Simulation summary

AuClSe (space group P-1, no. 2), constrained to the AuSCl lattice / rVV10 (remark: without LO-TO splitting) / highest zone-center phonon frequency 314 cm⁻¹
Cu-Rh compound CuRh2 (space group I4/mmm, no. 139) / r²SCAN / resistivity from phonons at 300 K (in the basal plane) 14.48 μΩ cm / resistivity from phonons at 300 K (along c) 14.15 μΩ cm / electron-phonon coupling constant λ 0.479 / electrons' mean free path at 300 K 4.424 nm
Mo-V compound MoV4 (space group P-1, no. 2) / PET-OMat-S (machine-learned potential) / volume 14 Å³ per atom
CuSn2GaO4 (copper tin gallium oxide) (space group C2/m, no. 12), +3% strain applied along the [001] axis / HSE06 / theoretical band gap 2.1 eV
CsNa2RhCl6 (cesium sodium rhodium chloride) (space group R-3, no. 148), at a pressure of 6 GPa / SevenNet-0 (machine-learned potential) (remark: without LO-TO splitting) / highest zone-center phonon frequency 309 cm⁻¹
Zr-Mg-In compound Zr2MgIn (space group Pmmm, no. 47) / LDA / volume 21 Å³ per atom
dipotassium diselenide (space group Immm, no. 71) / LDA (remark: doubtful: it relaxed to a cell whose proportions differ from the given one's by over 8%) / volume 32 Å³ per atom
V5Cu (space group P2/m) / HSE12 / theoretical band gap 0.0 eV
MgCuP (magnesium copper phosphide) (space group P4/nmm, no. 129) / r²SCAN / volume 15 Å³ per atom
Ga4LaMg2Ni4Y (space group C2/m, no. 12) / r²SCAN+rVV10 / density of states within about 0.4 eV of the Fermi level 0.557 states/eV per atom / energy of mixing from MgLaNi2Ga2 and MgYNi2Ga2 in the P-3m1 structure 5.701 meV/atom
Li3BiS4 (lithium bismuth sulfide) (space group I-42m, no. 121) / PBEsol / hole mass (harmonic mean over directions) 0.590 m_e / shear modulus (Hill average) 10.77 GPa / Young's modulus (Hill average) 28.86 GPa / elastic constant C11 36.83 GPa / elastic constant C12 25.95 GPa / elastic constant C13 26.62 GPa
Cu2LaLuO2Se2 (space group P4mm, no. 99) / HISS / theoretical smallest direct gap 2.616 eV